the gas-phase dissociation Mo(PhEt)(CO) → Mo(CO) + PhEt (PhEt: ethylbenzene) was studied in PBE0-D3(BJ)//ωB97X-D3(BJ) (remark: not checked against measurements), where its D_0 equals 2.64 eV.

Within LAK with a full core hole on r2SCAN geometries, the mean spectrum of 8 random O atoms in amorphous multicomponent oxide with In, Ga and Zn cations in a mole ratio of 2:1:2 (defect-free, quenched sample 1, 1 eV broadening, energy scale calibrated to ZnO's measured peak) (remark: not checked against measurements; a learned potential made the glass) is found to have a σ_abs at the only O K-edge peak of 0.93 Mb.

The band of the symmetric Si-H stretch of SiH3 bonded to Si (one mode per cell) at the reacting site after the step SiH4(g) → SiH3* + H* (at the two atoms of one dimer (bare Si and bare Si)) on clean Si0.75Ge0.25(001)-2×1 (2.4 nm² cell) was studied in DFT (PBEsol) (remark: not checked against measurements; the product may have lower forms; rough, from few k-points), where its per-cell infrared absorption intensity summed over x and y in the surface plane equals 99 km/mol.

Within DD-r2SCAN, a V_Ge center in Ge (germanium) (net spin 1 μB at charge -1 and 2 μB at charge -2, in a metastable form at charge -1) (remark: the spin is unsure; depends on the cell's size) is found to have a generalised configuration coordinate offset ΔQ between the -1 and -2 charge states of 2.30 amu^½ Å and a maximum ionic displacement between the -1 and -2 charge states of 0.09 angstrom.

Cl1 Ga4 La3 (I4/mcm) (r2SCAN structure) was studied in DFT (PBEsol), where its ρ₀λ product along a (constant mean free path approximation) equals 36.6 ×10⁻¹⁶ Ω m², its ρλ along the c axis at constant λ equals 24.6 ×10⁻¹⁶ Ω m² and its ρ0λ from the directionally averaged conductivity in the constant-mean-free-path approximation equals 31.5 ×10⁻¹⁶ Ω m².

A surface Si atom (bonded to 3 Co, and to N of the adsorbate; 0.2 Å above the adsorbate-free surface's top heavy atom) beside intact adsorbed trisilylamine on bare CoSi2(111), ending in a Si-Co-Si trilayer (coverage 0.91 per nm²) was studied in RPBE ΔSCF on r2SCAN+rVV10 geometries (remark: its lab check passed, but had no case like this; at best metastable, as a reacted form is lower), where its binding energy of the Si 2p3/2 photoemission line (zero at the Fermi level, calibrated using one measured line) equals 99.52 eV and its Si 2p3/2 binding energy shift relative to the substrate peak equals 0.02 eV.

Within PBEsol ΔSCF on r2SCAN+rVV10 geometries, a surface Si atom (bonded to H and 3 Si; 0.3 Å below the adsorbate-free surface's top heavy atom) beside reacted HCl (split into Cl (on Si) and H (on Si)) on unpassivated silicon (100) in the p(2×2) tilted-dimer structure (coverage 0.85 per nm²) (remark: other products may be lower) is found to have a Si 2p3/2 binding energy (referenced to the vacuum level of the adsorbate-free surface, calibrated to one measured line) of 104.62 eV and a Si 2p3/2 binding energy shift relative to the substrate peak of 0.28 eV.

an K atom dissolved interstitially in amorphous Y2O3 (charge +1, Fermi level at mid-gap, mean over cells' lowest sites) was studied in HSE06 on r2SCAN geometries (remark: not checked against measurements; a learned potential made the glass; the glass settled further in some cells), where its incorporation energy relative to an isolated K atom equals -1.59 eV.

Within ωB97M-V//ωB97X-D3(BJ), gaseous GeH3I (name: iodogermane) is found to have a weight of I-centered 5p orbitals in the vertical-ionization hole orbital of 94 %, a weight of H-centered 1s orbitals in the vertical-ionization hole orbital of 6 % and a root-mean-square (RMS) radius of the orbital from which the electron is removed in vertical ionization of 1.6 angstrom.

Within DFT (PBEsol), a 5-atom Mo cluster on bare α-MoO3(010) (lowest form found, unreacted with the surface) (remark: the same calculation in r2SCAN+rVV10 missed its lab check; an atom lies within the surface; a larger cell may hold a lower, longer shape) is found to have a per-atom dissociation energy of the supported cluster into isolated adatoms of 0.34 eV, an E_f/atom, referenced to the bulk metal of 0.93 eV, an average binding energy per atom of the supported cluster, free-atom reference (positive = bound) of 6.19 eV and a dissociation energy into adsorbed 3-atom and 2-atom clusters of -0.92 eV.

Zr in place of Ti at the 180° domain wall on (110) in tetragonal PbTiO3 (with a and b clamped to SrTiO3, charge 0, defect at (0.5, 0.5, 0.5) of the non-polar parent's cell, one defect per 91 Å² of wall) was studied in r2SCAN+rVV10, where its distance from Zr to its nearest bonded neighbor at the lowest-energy domain-wall site equals 2.03 angstrom, its Bader charge of Zr at its most stable site at the domain wall equals 2.65 e, its smallest Zr bond length, lower-energy domain equals 1.96 angstrom and its QTAIM (Bader) net charge of Zr in its favored domain equals 2.63 e.

Within ωB97M-V//ωB97X-D3(BJ), gaseous B2Cl4 (name: diboron tetrachloride) is found to have a vertical ionisation energy (VIE) of 10.68 eV, an ionization energy (adiabatic) of 9.92 eV and an electron affinity E(optimized neutral) − E(optimized anion) of 1.82 eV.

the hydrogen–silver neutral-atom pair in isolation (lowest electronic state found, classical scattering by the repulsive part of the potential, by centre-of-mass energy) was studied in scalar-relativistic ωB97M-V (remark: not checked against measurements), where its cross section for momentum transfer at an energy of 100 eV equals 1.02 Å², its cross section for momentum transfer at an energy of 300 eV equals 0.512 Å², its cross section for momentum transfer at an energy of 1000 eV equals 0.188 Å² and its cross section for momentum transfer at an energy of 3000 eV equals 0.0600 Å².

Within HSE06+rVV10 on r2SCAN+rVV10 geometries, one Li atom on a free-standing 1H-MoSe2 sheet missing one complete MoSe_6 trigonal prism (remark: the same calculation in r2SCAN+rVV10 missed its lab check; the top is a crossing of two electronic states; the empty opening is metastable) is found to have a transition-state energy for penetration relative to the free atom of -3.10 eV and an energy difference between the penetration transition state and an adatom on the pristine sheet, positive if the transition state is higher of -1.48 eV.

Within PBEsol on r2SCAN+rVV10 geometries, an isolated slab of 8 cation layers cleaved from bulk Fm-3m fluorite CeO2 parallel to (110) (with 6 H2O taken up on each face per 42 Å² cell) (remark: not checked against measurements) is found to have an energy relative to the bulk cubic (fluorite, Fm-3m) phase and free H2O at 0 K of -266.5 meV per cation.

Within transition-state theory on ωB97M-V//r2SCAN+rVV10, the reaction N-H* + Ru(EtCp)(NC4H4) → N-Ru(EtCp)* + pyrrole (Ru(EtCp)(NC4H4) = (ethylcyclopentadienyl)(pyrrolyl)ruthenium) on β-phase Si3N4(0001) covered by 6.0 OH and 6.0 NH per nm² (1.50 nm² cell, gas at 10 Pa) (remark: r2SCAN+rVV10 missed its lab check on sticking probabilities; a higher saddle may lie on the way; other bonds change too; the saddle may be that of another motion; the slab has a lower form; with estimated vibrations) is found to have a log10(k/s⁻¹) from the adsorbed state at 250 °C of -1.2.